We ran r²SCAN on a (001)-oriented surface of alpha-ThSi2-type CaSi2 (terminated by Ca over Si) and found that its E_vac − EF is 2.01 eV.
We ran r²SCAN on a (011)-oriented surface of CaLaPdAu [#38] (terminated by Ca over Pd) and found that its E_vac − EF is 2.49 eV.
We ran r²SCAN on a (111)-oriented surface of ordered TiGe0.5Si0.5 [#38] (terminated by Si over Ti) and found that its E_vac − EF is 4.41 eV.
When a (101)-oriented surface of Sr2Pt3AuSi4 [#115] (terminated by a half-occupied layer of Sr over AuSi) is calculated with r²SCAN, the E_vac − EF is 2.83 eV.
We ran r2SCAN+rVV10 on the (11-20) surface of CaAs [P-62m] (ending in Ca over 2 Ca and 6 As) and found that its E_vac − EF is 1.93 eV.
We ran r²SCAN on the (100) surface of Ni2Pt3Zn [P4/mmm] (ending in half a plane of Ni2Zn over 3 Pt) and found that its E_vac − EF is 4.62 eV.
When the (0001) surface of LaYCu2Si2 [P-3m1] (ending in half a plane of La over CuSi) is calculated with r²SCAN, the E_vac − EF is 1.98 eV.
We ran r²SCAN on the (001) surface of La2Au [Pnma] (ending in La over LaAu) and found that its E_vac − EF is 2.58 eV.
We ran r2SCAN+rVV10 on a (40-1)-oriented surface of Ta2PtS6 [#12] (terminated by S over S, Ta, S and Pt) and found that its E_vac − EF is 5.77 eV.
We ran r2SCAN+rVV10 on a (100)-oriented surface of Sr3Pd2Sb4 [#12] (terminated by Sr over Pd) and found that its E_vac − EF is 2.32 eV.
We ran r²SCAN on the (021) surface of Ba3LaIr2O9 [C2/c] (ending in Ba over BaO6) and found that its E_vac − EF is 3.92 eV.
We ran r²SCAN on a (0001)-oriented surface of Cu4Ti7S16 [#160] (terminated by Cu over Cu, 4 S, 3 Ti, 4 S and Ti) and found that its E_vac − EF is 4.26 eV.